Computed values

Co2Pt2NiAl, slab cut parallel to the (010) plane, thickness: approx. 7 Å, indexing: ordered cell, substitution: Cu for outermost Al
functional: HSE06
remark: doubtful
work function: 4.44 eV

monoclinic ordered GaP0.8Sb0.2 (Cm, no. 8), (0 1 0) surface plane, thickness t = 5.9 Å
functional: HSE06
ionization potential: 5.61 eV

tetragonal Mg2NbRh4In (P4/mmm, no. 123)
functional: HSE06
electronic density of states near the Fermi level (within about 0.4 eV): 0.223 states/eV per atom

AgInBi (Immm), (001) surface, 11.7 Å film
functional: PBEsol
work function: 4.30 eV

monoclinic Pt6Ni5Al (C2/m, no. 12), Ir-on-Pt substitution (next to 1 Al, 7 Ni and 4 Pt), 16.7% Ir doping
functional: r²SCAN
unit-cell edge length a: 13.01 Å
length of lattice vector b: 5.450 Å
c lattice constant: 4.482 Å
average nearest-neighbor distance at the 12-coordinate dopant site: 2.640 Å
relative variation of the volume per atom: -0.696 %

hexagonal Ti5Ta (P-62m, no. 189), Mo-on-Ta substitution, 1 in every 6 substituted
functional: r²SCAN
unit-cell edge length a: 5.066 Å
c lattice constant: 4.695 Å
average nearest-neighbor distance at the 12-coordinate dopant site: 2.882 Å
relative variation of the volume per atom: -0.533 %

InSbGeTe4, Ni-on-In substitution in a sheet, 1 in every 4 substituted
functional: r²SCAN
remark: doubtful
work function: 4.65 eV

trigonal BiSb5Se3Te6 (P3m1, no. 156), neutral Bi antisite on the Se site (next to 6 Sb), calculated in a cell of 45 atoms
functional: HSE06+D3(BJ)
calculated E_LUMO − E_HOMO: 0.000 eV

Mg2TaN3 (C2/c)
functional: PBEsol
calculated max. energy gap near E_F: 1.573 eV
calculated E_LUMO − E_HOMO: 1.573 eV

rhombohedral Fe5Co2 (R-3m, no. 166)
functional: EAM (force field)
bulk elastic modulus: 182 GPa

PtGaAl4 (Fddd), neutral Pt interstitial, 24-atom cell
functional: HSE06
electronic density of states near the Fermi level (within about 0.4 eV): 0.170 states/eV per atom

orthorhombic Ti3Ir2PdZnIn2 (Amm2, no. 38)
functional: BLYP
calculated bandgap: 0.00 eV

monoclinic Cu2CdGeSe4 (Pc, no. 7), Al-on-Cd substitution, 1 in every 4 substituted
functional: r2SCAN+rVV10
remark: doubtful: it includes the strain energy of another functional's geometry
substitution energy E_sub: 0.12 eV

Be4ZnCd3S2Te6 (Fmm2)
functional: MACE-MPA-0 (machine-learned potential)
mean atomic volume: 26.0 Å³ per atom

Zn2SiO4 (I-42d), Mn substituting for Zn, 1 in 12
functional: HISS
calculated max. energy gap near E_F: 4.746 eV
calculated E_LUMO − E_HOMO: 4.746 eV
total spin magnetic moment of the cell: 5 μB
max. atomic spin moment m_s: 4.319 μB
lab value: undoped Zn2SiO4 (willemite, R-3): band gap 5.4 eV

VPd9Zn2 (P4/mmm), neutral Zn vacancy, 48-atom cell
functional: PBEsol
electronic density of states near the Fermi level (within about 0.4 eV): 0.924 states/eV per atom